* hexagonal ScTiB4 (space group P6/mmm, no. 191), (10-13) face: DFT-r2SCAN E_vac − EF 4.0 eV
* trigonal CaAl2Si2 (space group P-3m1, no. 164), (10-11) face: DFT-r2SCAN E_vac − EF 3.7 eV
* hexagonal LaPt5 (space group P6/mmm, no. 191), (11-21) face: DFT-r2SCAN E_vac − EF 4.6 eV
* cubic CuZnSb (space group F-43m, no. 216), (110) face: DFT-r2SCAN E_vac − EF 4.6 eV